First-principles data

rhombohedral indium gallium zinc oxide (R3m, no. 160), Zr on the Zn site, ordered model, charge +2, no free-carrier scattering, 1e20 defects/cm³, 300 K, relaxation-time approximation by r2SCAN + T-matrix and Boltzmann transport (remark: this method missed its lab check on dopants that give free carriers; the defect's scattering is probably a little low; the real, disordered material conducts heat much less well) => phonon MFP Λ at κ_cum/κL = 50% 200 nm